{"formula": "interstitial Ag atom in organosilicate glass (SiCOH) with 25% CH₂ bridges", "case": "charge +1, mean over cells", "xc": "DFT-r2SCAN", "remark": "the glass is a bond-switching model", "Bader charge of Ag at the highest-energy point of the migration path [e]": 0.72, "total magnetic moment at the transition state of migration [μB]": 0.0, "nearest-neighbour distance of Ag at the migration saddle point [Å]": 2.12, "strain energy of the amorphous host at the migration saddle point [eV]": 0.49}